Within r²SCAN with a full core hole, an O atom (neighbours Zn at 1.99 Å (which has 4 O), Zn at 2.01 Å (4 O), Zn at 2.01 Å (4 O), In at 2.08 Å (4 O); 2.63 Å from the defect) at an O vacancy (charge 0; the missing O was bonded to 2 In and 1 Zn; nearest metals In at 1.6 Å, Zn at 1.6 Å, In at 2.1 Å, Zn at 2.9 Å and Zn at 3.2 Å) in amorphous In-Zn-O with In:Zn = 1:2 (1 eV broadening, energy scale calibrated to ZnO's measured peak) (remark: such values missed their lab check; a learned potential made the glass) is found to have an O K-edge absorption onset at a cross section of 0.25 Mb of 531.22 eV, an O K-edge XAS intensity-weighted average energy (IWAE, 528–548 eV) of 538.47 eV, a 1st peak energy in O K-XANES (of 2 peaks) of 535.7 eV and an O K-edge absorption peak energy (2nd of 2 peaks) of 537.3 eV.